Simulation summary

| crystal | symmetry | theory | result |
|---|---|---|---|
| Sc₆PdSi₂ | P-62m, #189 | DFT (r2SCAN) | mean atomic volume 20.5 Å³ per atom |
| BaZnBi₂ | P4/nmm, #129 | r2SCAN+rVV10 | barium 5p occupation number per atom 6.0; centroid of the occupied Ba 5p PDOS (E_F = 0) -13.82 eV; zinc 3d occupation number per atom 10; centroid of the occupied Zn 3d PDOS (E_F = 0) -7.63 eV; bismuth 6s occupation number per atom 1.9; centroid of the occupied Bi 6s PDOS (E_F = 0) -10.69 eV |
| YbAg | Pm-3m | DFT (r2SCAN) | reflectivity at 450 nm 56 %; reflectivity at 550 nm 55 %; reflectivity at 633 nm 54 %; reflectivity at 650 nm 57 % |
| C6H6Cl2KNO3S | P21/c | r2SCAN+rVV10 | first-order pressure coefficient of the electronic gap -23.1 meV/GPa; computed bandgap volume deformation potential α_V 0.36 eV; computed volume deformation potential of the minimum direct band gap -0.05 eV; bulk modulus B 15.6 GPa |